Computed values

Within r2SCAN + T-matrix and Boltzmann transport, a gadolinium dopant on a gallium site in ZnInGaO4 (indium gallium zinc oxide) (R3m) (ordered model, q = 0, orientational average) (remark: this method missed its lab check; the real, disordered material conducts heat much less well) is found to have a lattice thermal conductivity at 300 K (1e17 defects/cm³) of 24.0 W/(m K), a lattice thermal conductivity at 300 K (1e18 defects/cm³) of 23.9 W/(m K), a lattice thermal conductivity at 300 K (1e19 defects/cm³) of 23.1 W/(m K), a lattice thermal conductivity at 300 K (1e20 defects/cm³) of 19.1 W/(m K) and a lattice thermal conductivity at 300 K (1e21 defects/cm³) of 11.6 W/(m K). a perovskite superlattice with SrTiO3 and SrHfO3 layered parallel to the (110) plane (superlattice of 1 and 3 alternating cation planes, stress-free, P21, pseudocubic a ≤ b, clamped single domain at 0 K) was studied in DFT (PBEsol) (remark: not checked against measurements; the cell is polar, so this may be a frozen ferroelectric's response; omits the quantum motion that keeps real SrTiO3 non-polar), where its permittivity between fields of ±1 MV/cm (normal to the layers) equals 40.6, its polarization induced by 1 MV/cm (normal to the layers) equals 3.51 μC/cm² and its energy density stored at 1 MV/cm (normal to the layers) equals 1.75 J/cm³. Within DFT (r2SCAN), Pbca ZrO2 with 6.25% La cation-site substitution, 1.56% compensating O-site vacancies and 3.12% uncompensated O-site vacancies (fully relaxed, single Zr30La2O61 SQS) (remark: not checked against measurements) is found to have an energy relative to the polar Pca21 phase of -6.7 meV per formula unit. Within optB88-vdW on rev-vdW-DF2 geometries, an ordered monolayer of the thiol C8H18S (R-SH → RS* + H*, R = octyl, H* on a surface anion) on clean β-Ga2O3(010) (remark: not checked against measurements; the uncoated surface has a lower, rebuilt form; a small difference, which magnifies errors) is found to have a reaction energy per added molecule (on going from 1.46 to 2.91 per nm², negative if favourable) of -2.5 eV and a reaction energy per added molecule (on going from 2.91 to 4.37 per nm², negative if favourable) of -2.2 eV. Co on Zr's site in monoclinic ZrO2 (P21/c) (charge 0, spin 5/2, about C1 symmetry, nucleus: Co with 6 O at 1.84 to 2.15 Å, part of the defect and with the most spin) was studied in DD-PBE0 on HSE06 geometries, where its net spin on the atom (in its Voronoi cell) equals 3.165 electrons. Within RPBE, interstitial O at the asymmetric 104° grain boundary (2 -3 5)/(-1 0 -1) in MnP-type NiSi (site ranked 2 of 156 from the most stable by a learned potential, 0.79 solute atoms per nm²) (remark: not checked against measurements; may depend on the cell's size) is found to have a segregation energy from its most stable site in bulk NiSi (negative if bound) of -2.49 eV. interstitial O in amorphous In-Ga-Zn oxide (In:Ga:Zn = 2:1:1) was studied in DFT (r2SCAN) (remark: a learned potential made the glass; not checked against measurements, and a related check on crystals missed), where its standard deviation over sites of the transition level above valence band (0/-2) equals 0.19 eV. Si–N bond cleavage in Si(CH3)3-NHSiH3 (a cluster model of SiCN) by H2F3⁻ in aqueous solution (direct reaction in 1 M etchant without forming an adduct, 3 extra explicit solvent waters) was studied in LC-ωPBE-D3(BJ)/SMD//B3LYP-D4 (remark: this method missed its lab check; the change with temperature is unreliable; ωB97M-V's Si-N barriers are far below those from measured etch rates), where its log10 of the Eyring rate per bond in s⁻¹ (80 °C, 1 mol/L of etchant) equals 3.3. a single Zn adatom at a B step (with a triangular microfacet) of Cu(111) was studied in r2SCAN+rVV10, where its energy at the step's foot relative to the terrace equals -0.639 eV. Within HSE06-D3(BJ)//r2SCAN+rVV10, the reaction Zr(NMe2)4 → Zr(NMe2)3* + NMe2* (dissociative adsorption) on adsorbate-free anatase TiO2(101) (lateral cell size 1.16 nm²) (remark: r2SCAN+rVV10 missed its lab check on barriers; a higher saddle may lie on the way; crowded by its periodic images; the saddle covers only a later part of the step; the saddle covers only part of the step) is found to have a reverse barrier of 0.04 eV. Within r2SCAN-D4/SMD//B3LYP-D4, the oxidation of GeH2F–SiH3 (SiGe model cluster) at the Ge–Si bond by CH3COOOH(aq) (3 additional explicit water molecules, 1 M etchant, stepwise oxidation) (remark: this method missed its lab check; ωB97M-V's barriers for Ge and SiGe are far above those from measured etch rates) is found to have a Gibbs energy barrier at 25 °C (largest rise from the reactants or any minimum reached first) of 77.4 kJ/mol and a log10 of the Eyring rate per bond in s⁻¹ (25 °C, 1 mol/L of etchant) of -0.8. Within PBEsol on r2SCAN geometries, the model's 5 Al atoms bonded to five O and one N in the amorphous Al2O3 in a stack of TaN(001)–amorphous Al2O3–TaN(001) junction (remark: atoms' shifts narrowly missed their lab check; one small model of the interface; the stack has a lower, rebuilt form; the shift's zero is unsure by a few tenths of an eV; the frozen core made Al's shifts 12% off in test molecules) is found to have a mean initial-state Al 2p binding-energy shift (relative to the mean line 3 to 5.5 Å from the metal in the amorphous Al2O3) of 0.08 eV, a lowest initial-state Al 2p binding-energy shift (relative to the mean line 3 to 5.5 Å from the metal in the amorphous Al2O3) of -0.50 eV and a highest initial-state Al 2p binding-energy shift (relative to the mean line 3 to 5.5 Å from the metal in the amorphous Al2O3) of 0.46 eV. the reaction of S(O)2(OH)(OOH) with Ge(OH)2(GeH3)2 in water to give H2SO4 and Ge(OH)2(GeH3)(OGeH3) (in pure water, 1 M undissociated molecules, continuum solvation only) was studied in LC-ωPBE-D3(BJ)/SMD//B3LYP-D4 (remark: checked against only a few measurements), where its Gibbs energy of reaction at 25 °C equals -402.7 kJ/mol. The recoil ejection of H from the surface of α-quartz SiO2(0001), initially bare and closed by siloxane bridges, with 3.5 HCl per nm² added (H recoil perpendicular to and away from the surface, outermost site, 1 H–O surface bond, cell area 1.44 nm², 0 K) was studied in r2SCAN molecular dynamics (remark: not checked against measurements), where its threshold recoil energy equals 5.75 eV and its ratio of the threshold recoil energy to the frozen-atom removal energy equals 1.06. Within r2SCAN+rVV10, the polar Pca2₁ phase of Hf0.5Zr0.5O2 with 3.12 cat.% Sr and compensating vacancies on 1.56% of O sites (epitaxial constraint: polar phase (001), biaxial strain +2%, orientation of lowest energy for this phase, 1 SQS, Zr16Hf15SrO63) is found to have an effective coordination number of Sr of 6.3, a mean bond length of Sr of 2.454 Å, an effective coordination number of Hf of 6.5, a mean bond length of Hf of 2.135 Å, an effective coordination number of Zr of 6.5 and a mean bond length of Zr of 2.150 Å. The etch step *AsH2 + *AsH → *As + AsH3(g) (AsH3 forming from AsH2 and a neighbouring AsH; once the site has reacted with 3 HF) on bare GaAs(110) slab (1.35 nm² slab model) was studied in RPBE//r2SCAN+rVV10 (remark: not checked against measurements; a higher saddle may lie on the way; the initial surface may have a lower form; the reference surface relaxed to a lower form; the saddle covers only a later part of the step), where its activation barrier equals 0.95 eV. Within optB88-vdW//rev-vdW-DF2, BH3(ads) → BH2(ads) + H(ads) on Rh(111) with 1.3 nm⁻² of preadsorbed hexafluoroacetylacetonate (1.57 nm² cell, hfac: hexafluoroacetylacetonate) (remark: the same calculation in rev-vdW-DF2 missed its lab check on clean surfaces' barriers; any barrier to entering the layer is left out) is found to have an energy of the transition state relative to the gas-phase reactant of -2.39 eV. Within hybrid DFT (HSE06), a pair made of a fluorine dopant on an oxygen site and a gallium dopant on an aluminum site in theta-aluminum oxide (charge 0, spin 1/2, on the Al site with 4 O at a mean 1.77 Å and the O site with 3 Al at a mean 1.83 Å, about Cs symmetry, nucleus: O with 1 Ga at 1.89 Å and 3 Al at 1.89 to 1.92 Å, 1.89 Å from the atom with the most spin) (remark: this charge is never the stable one) is found to have a principal ¹⁷O hyperfine value (smallest in size) of -116 MHz, a principal ¹⁷O hyperfine value (middle in size) of -116 MHz, a principal ¹⁷O hyperfine value (largest in size) of -159 MHz and a core-polarization part of the isotropic ¹⁷O hyperfine coupling of 9.65 MHz. Within r2SCAN+rVV10 + transition-state theory with a kT/h prefactor, O vacancy close to the Ge(001)/GeO2 interface (2.1 Å into the amorphous GeO2 from interface 1, total charge 0, reaction: Ge-Ge + HF → Ge-F + H-Ge) (remark: one path at one site in one model; not checked against measurements) is found to have a log10 of the zero-point-corrected reverse rate per second (at 125 °C) of -5.9 and a log10 of the zero-point-corrected reverse rate per second (at 400 °C) of 2.0. The ligand transfer F* + Hacac → acac* + HF, which hands acac to a top Sn atom (originally bonded to 5 O and 1 F) on fluorinated (110)-oriented rutile SnO2 with a surface fluorine concentration of 9.3 atoms nm⁻² (A = 1.29 nm² per surface cell) was studied in rev-vdW-DF2//r2SCAN+rVV10 (remark: not checked against measurements; its electronic state is in doubt; sensitive to the slab's thickness), where its adsorption energy before reaction (negative if bound) equals -0.95 eV. an O vacancy with added H near the interface of amorphous Al2O3 on bixbyite In2O3(001) (5.2 Å into the amorphous Al2O3 from interface 1) was studied in hybrid DFT (HSE06) (remark: one site in one model; the defect moves or rebonds away from this site; a lower structure may be missing; the passivant doesn't stay bonded at the defect; includes a wider rearrangement of the stack; not checked against measurements), where its binding energy (positive if bound) relative to interstitial H 4.9 Å into the amorphous Al2O3 (Fermi level at the VBM of bixbyite In2O3) equals 0.54 eV and its binding energy (positive if bound) relative to interstitial H 4.9 Å into the amorphous Al2O3 (Fermi level at the CBM of bixbyite In2O3) equals 0.54 eV. An O atom (neighbours In at 2.06 Å (which has 5 O), In at 2.09 Å (5 O), In at 2.13 Å (5 O)) in In-Zn-O in the amorphous phase (In:Zn at. ratio 2:1) (sample 8, generated by quenching, no defect introduced) was studied in r2SCAN ΔSCF (remark: not checked against measurements; a learned potential made the glass), where its core-level O 1s binding-energy shift (relative to its element's mean in the defect-free film) equals -0.16 eV. Within DFT (r2SCAN), a pair made of a magnesium dopant on a hafnium site and a tungsten dopant on a hafnium site in monoclinic hafnia (lowest-energy structure taken separately for each charge) (remark: the supercell may bias an open shell's anisotropy; not checked against measurements) is found to have a slope of the formation energy with tensile biaxial strain in the (001) plane (charge -2, Fermi level at the valence band top) of -1 meV/% and a slope of the formation energy with tensile strain under uniaxial stress along [100] (charge -2, Fermi level at the valence band top) of -80 meV/%. Within r2SCAN molecular dynamics, the recoil ejection of F from the surface of fluorinated C-type In2O3(111) with 3.4 bridging F per nm² (50° off-normal (outward) kick at a random open azimuth to the topmost F with 2 F-In bonds to the surface, 9.617 eV, one trajectory, 1.78 nm² cell, 0 K) is found to have a force pulling the F back (at 8.27 fs) of 1.41 eV/Å, a force pulling the F back (at 16.97 fs) of 2.26 eV/Å, a force pulling the F back (at 28.74 fs) of 1.56 eV/Å, a force pulling the F back (at 41.97 fs) of 0.69 eV/Å and a force pulling the F back (at 58.73 fs) of 0.31 eV/Å. Within optB88-vdW//rev-vdW-DF2, the elementary step CCHCHC* → CHCHC* + C* on Ni2Al3(10-11) with Al termination (remark: not checked against measurements) is found to have a reaction energy (each species adsorbed separately) of -0.52 eV. An O atom (bonded to 2 In and 2 Ga; to 1 In, 2 Ga and 1 Zn without the defect; 3.00 Å from the defect) at an O vacancy (charge 0; the missing O was bonded to 1 In and 2 Ga; nearest metals In at 1.2 Å, Ga at 1.6 Å, Ga at 3.2 Å, Ga at 3.3 Å and Ga at 3.4 Å) in amorphous In-Ga-Zn oxide (In:Ga:Zn = 1:4:1) was studied in DFT (r2SCAN) (remark: not checked against measurements; a learned potential made the glass; includes a lasting rearrangement of the glass; with the core hole its sign may differ), where its initial-state O 1s binding-energy shift (relative to its element's mean in the defect-free film) equals -0.09 eV and its initial-state O 1s binding-energy shift (relative to the same atom without the defect) equals -0.43 eV. Within PBEsol on HSE06 geometries, a pair made of a tantalum dopant on a hafnium site and an oxygen monovacancy in HfZrO4 (HZO) (Pc) (polar orthorhombic phase, Hf and Zr in alternate (001) planes, charge -2, spin 1/2, on the O site with 1 Hf and 2 Zr at a mean 2.11 Å, about C1 symmetry, nucleus: O with 2 Zr at 2.08 to 2.20 Å, 1 Hf at 2.15 Å and 1 Ta at 2.38 Å, 2.38 Å from the atom with the most spin) is found to have an isotropic ¹⁷O hyperfine coupling a of -4.66 MHz, an axial ¹⁷O hyperfine coupling b (A∥ = a + 2b) of -2.87 MHz, a quadrupole coupling eQVzz/h of ¹⁷O of -1.57 MHz and a net spin on the atom (in its Voronoi cell) of 0.038 electrons. Within optB86b-vdW on r2SCAN geometries, a silver dopant on an aluminum site in NbAl3 (niobium trialuminide) (I4/mmm) (most favorable crystallographically distinct site) (remark: not checked against measurements) is found to have a solution energy (against bulk Ag and bulk Al) of 0.93 eV. A Zn atom (bonded to 4 O; 3.70 Å from the defect) at an O vacancy with one H 3.6 Å away (charge -1; as H on metal; the missing O was bonded to 4 Zn; the metals nearest to the vacant site are Zn at 1.6 Å, In at 1.6 Å, Zn at 1.9 Å, Zn at 3.3 Å and Zn at 3.5 Å) in amorphous oxide with a metal composition of In:Ga:Zn = 1:3:6 was studied in DFT (r2SCAN) (remark: not checked against measurements; a learned potential made the glass; metals trap two of the electrons, and in HSE06 such forms are almost never as stable as charge +1; without the cell's charged background, about 0.2 eV higher per unit of positive charge; with the core hole its sign may differ), where its initial-state Zn 1s binding-energy shift (relative to its element's mean in the defect-free film) equals -0.01 eV and its initial-state Zn 1s binding-energy shift (relative to the same atom without the defect) equals 0.05 eV. Within ωB97M-V//ωB97X-D3(BJ), the gas-phase dissociative ionization e⁻ + WCl5(NEt2) → WCl4(NEt2)⁺ + Cl + 2 e⁻ (remark: not checked against measurements) is found to have a thermochemical threshold energy at 0 K of 9.76 eV. a single Cr adatom on the Ru(0001) surface was studied in RPBE (remark: the same calculation in r2SCAN+rVV10 missed its lab check on barriers; functionals disagree on its spin), where its hopping diffusion barrier in the easiest direction equals 0.207 eV. One CO molecule in vitreous GeS2 (static geometry at the minimum-energy site of one simulation cell, centre 2.98 Å from the closest atom of the guest-free glass, closest contact C···Ge = 2.40 Å) was studied in r2SCAN+rVV10 (remark: a learned potential made the glass), where its harmonic wavenumber of the guest with the glass held still (highest mode) equals 2120 cm-1, its harmonic wavenumber of the guest with the glass held still (2nd highest mode) equals 290 cm-1, its harmonic wavenumber of the guest with the glass held still (3rd highest mode) equals 230 cm-1, its harmonic wavenumber of the guest with the glass held still (4th highest mode) equals 120 cm-1, its harmonic wavenumber of the guest with the glass held still (5th highest mode) equals 90 cm-1 and its harmonic wavenumber of the guest with the glass held still (6th highest mode) equals 80 cm-1.